First-principles data

- wurtzite GaN, nearest-neighbor As_N–Li_Ga pair, charge +1, spin 1/2, about C1 symmetry, nucleus: Ga with 4 N at 1.93 to 1.97 Å and 1 Li at 2.58 Å, 4.12 Å from the atom with the most spin: r2SCAN on HSE06 geometries (remark: a lower, rearranged state exists) ⁶⁹Ga quadrupolar coupling constant C_Q 7.64 MHz, local spin population from Voronoi analysis 0.002 electrons